Calculated properties

formula & space group & theory & result \\
\hline
tetragonal GeRh4Sn3Sr2 & P-4m2 & r²SCAN & interband ε2 (3 eV) 7.2; interband ε2 (5 eV) 5.3 \\
tetragonal CoNi5Zn4 & P4/mmm & r²SCAN & interband ε2 (0.5 eV) 86; interband ε2 (0.75 eV) 50; interband ε2 (1 eV) 37; interband ε2 (1.25 eV) 30; interband ε2 (1.5 eV) 24; interband ε2 (2 eV) 16 \\
tetragonal GaNbZr2 & P4/mmm & r²SCAN & interband ε2 (3 eV) 20; interband ε2 (5 eV) 9.8 \\
cubic NbRhRuZn & F-43m & r²SCAN & interband ε2 (3 eV) 43; interband ε2 (5 eV) 11 \\
hexagonal BPrPt4 & P6/mmm & r²SCAN & interband ε2 (0.5 eV) 73; interband ε2 (0.75 eV) 39; interband ε2 (1 eV) 32; interband ε2 (1.25 eV) 38; interband ε2 (1.5 eV) 28; interband ε2 (2 eV) 23 \\
CaMg2Sn3 & Cmmm & r²SCAN & interband ε2 (3 eV) 10; interband ε2 (5 eV) 4.6 \\
tetragonal HoMn2Si2 & I4/mmm & r²SCAN & interband ε2 (3 eV) 13; interband ε2 (5 eV) 8.0 \\
orthorhombic Al2NiTm & Cmcm & r²SCAN & interband ε2 (3 eV) 12; interband ε2 (5 eV) 8.9 \\